With r2SCAN+D3(BJ), we obtain for C4H8N2O2Se (P-1) a volume of 10 Å³ per atom. With MS1, we obtain for ScTaNb (P3m1) a volume of 19 Å³ per atom. Calculations on ordered Cd0.4Hg0.2Zn0.4Te (R3m) (R3m configuration, 40% heteroatomic pairs) with Stillinger-Weber (force field) yield a volume of 32 Å³ per atom. With PET-OMat-S (machine-learned potential), we obtain for RuPd3Ir2Si3 (Ima2) a volume of 14 Å³ per atom.